Computed values

* Au3Sn2Bi (P21/m): PBEsol density of states within about 0.4 eV of the Fermi level 0.418 states/eV per atom
* BaLaNiRuO6 (I-4), (100) surface, 11.1 Å film: r2SCAN surface energy 1.19 J/m²
* AlGa<sub>4</sub>In<sub>2</sub>Sb<sub>7</sub> (Imm2, #44), neutral antisite Al on the In sublattice, calculated in a cell of 28 atoms: HSE06 calculated widest gap near the Fermi level 0.746 eV, calculated gap between filled and empty levels 0.746 eV
* (11-20) AlCrZrC surface (P-6m2, #187), slab thickness = 6.1 Å: PBEsol+DMFT calculated band gap 0.00 eV
* BaAl<sub>2</sub>O<sub>4</sub> (barium aluminate) (P6<sub>3</sub>22, #182): HSE06 lattice constant a 5.208 Å, lattice constant c 8.885 Å, density 4.062 g/cm³, mean distance to the nearest neighbour 1.909 Å, mean distance from Al to its 4 nearest neighbours 1.748 Å [lab value: a = 5.224, c = 8.795 Å; BaAl2O4 (P63): density = 3.99 g/cm³]
* ZnMgSr<sub>2</sub>, (110) slab, film thickness ~14 Å, plane indexed on the ordered lattice, Cd replacing the outermost Zn atoms: PBEsol calculated band gap 0.00 eV
* Zn<sub>13</sub>Ni (C2/m, #12): r2SCAN density of states within about 0.4 eV of the Fermi level 0.216 states/eV per atom
* (010) AgH<sub>3</sub>NBr surface (P2<sub>1</sub>/m, #11), slab thickness = 5.9 Å: rev-vdW-DF2 ionization potential 5.32 eV
* BrCa2ClFH (I212121): HSE06+D3(BJ) volume 17.5 Å³ per atom
* (11-20) TaZr<sub>2</sub>C<sub>2</sub>N surface (P3m1, #156), slab thickness = 8.1 Å: MS-PBEl density of states within about 0.2 eV of the Fermi level 0.347 states/eV per atom
* (100) Zn<sub>2</sub>MgTe<sub>3</sub> surface (I-4m2, #119), slab thickness = 8.7 Å: r2SCAN ionization potential 5.67 eV
* In<sub>5</sub>Rh (Pmma, #51), Sn replacing In (site 1 of 4), site fraction 1/20: rMS-RPBEl density of states within about 0.4 eV of the Fermi level 0.341 states/eV per atom
* (11-20) Cd<sub>2</sub>NaCsSb<sub>2</sub> surface (P-3m1, #164), slab thickness = 9.7 Å: LDA calculated smallest direct gap 0.522 eV
* AgAuSn (F-43m), (110) surface, 9.0 Å film: r2SCAN surface energy 0.69 J/m²
* (100) BiTiHf surface (Pnma, #62), slab thickness = 10.9 Å: mTASK density of states within about 0.2 eV of the Fermi level 0.633 states/eV per atom
* (100) Sn<sub>2</sub>ZnBeAs<sub>4</sub> surface (I-42m, #121), slab thickness = 8.7 Å: r2SCAN mean distance to the nearest neighbour 2.399 Å, distance between the film's outermost nuclei 7.778 Å, shortest distance between two atoms 2.278 Å
* GaMg<sub>3</sub> (R-3m, #166), Si replacing Ga (site 1 of 2), site fraction 1/8: PBEsol substitution energy 0.37 eV
* FeSrO<sub>2</sub>Cl (C2/m, #12): HSE06 (remark: not the ground state) shortest distance between two atoms 1.880 Å
* CuIn (P63/mmc): optB88-vdW (remark: doubtful) density of states within about 0.4 eV of the Fermi level 0.383 states/eV per atom
* GaTi<sub>3</sub>Zr<sub>3</sub>Sb<sub>2</sub> (P-62m, #189), Hf replacing Ti, 16.7% Hf doping: r2SCAN density of states within about 0.4 eV of the Fermi level 0.513 states/eV per atom
* TaNb3W4 (Pmmm), Mo substituting for W (next to 8 Nb), 25% Mo: r2SCAN+SOC density of states within about 0.4 eV of the Fermi level 0.711 states/eV per atom
* Cd<sub>3</sub>AsI<sub>3</sub> (Pm, #6), neutral vacancy on the As sublattice, vs. pure elements, 28 atoms/cell: PBEsol (remark: doubtful) defect formation energy 2.02 eV
* ZrTaSi (P4/nmm), (100) surface, 7.6 Å film: HISS calculated band gap 0.00 eV
* BiCo<sub>2</sub>MgO<sub>6</sub> (R3, #146), neutral vacancy on the Co sublattice (site 1 of 2), calculated in a cell of 40 atoms: r2SCAN+rVV10 density of states within about 0.4 eV of the Fermi level 0.173 states/eV per atom